## Rb2LiAsO4 (Cmc21)
r²SCAN results
magnetic moment: 0.00 μB/atom

## cubic BeNaP (F-43m)
LAK results
formation enthalpy: -0.18 eV/atom

## monoclinic Mn2Cu2GeS5 (C2)
r²SCAN results
maximum altermagnetic spin splitting: 0.16 eV
average altermagnetic spin splitting: 0.034 eV
energy gain of the most stable altermagnetic configuration over the lowest non-altermagnetic one: 4.6 meV per magnetic atom

## vacancy-ordered double perovskite HfRb2Br6
r2SCAN+rVV10 results
volume: 32.8 A^3/atom

## zinc-blende CoO (F-43m)
HSE06 results
magnetic moment: 0.00 μB/atom

## rhombohedral Mn3Tl2Br8 (R-3m)
r2SCAN+U+rVV10 results
magnetic moment: 0.00 μB/atom

## monoclinic TaRhTe4 (C2/m)
r2SCAN+rVV10 results
crystallographic density Dx: 8.18 g/cm³
cohesive energy of the solid: 4.50 eV/atom
Fermi-level density of states: 0.137 per eV per atom

## rhombohedral Cr3CNCl2 (R3m)
r2SCAN+rVV10 results
remark: the magnetic order is undecided
maximum magnetic moment on an individual atom: 2.39 μB
μ0M: 0.39 T
E(lowest non-FM order) − E(FM): -278 meV per magnetic atom